Crystal & Case & Functional & Remark & Difference in vacuum energy level, positively poled face minus negatively poled face [eV] \\
\hline
slab model of the orthorhombic Pca21 HfO2 (001) surface (free-standing, 6 cation layers) & slab at -1.5% equibiaxial strain, polar axis along [001], coverage of 1 OH⁻ (positive face) and 1 H⁺ (negative face) per 25 Å² & PBEsol on r²SCAN+rVV10 geometries & not checked against measurements; sensitive to the arrangement of H & -0.33 \\
a free-standing (011) film of 6 cation layers cut from polar orthorhombic (Pca21) Hf0.5Zr0.5O2 & polar axis c, Hf and Zr in alternate planes, bare & HSE06 on r²SCAN+rVV10 geometries & not checked against measurements; it may have no barrier to the lower form; only metastable & -0.75 \\
a free-standing (101) film of 8 cation layers cut from polar orthorhombic (Pca21) ZrO2 & polar axis c, with 1 × (OH⁻ added on the positive face and H⁺ added on the negative face) per 37 Å² cell & LDA on r²SCAN+rVV10 geometries & not checked against measurements; sensitive to the arrangement of H & 0.00 \\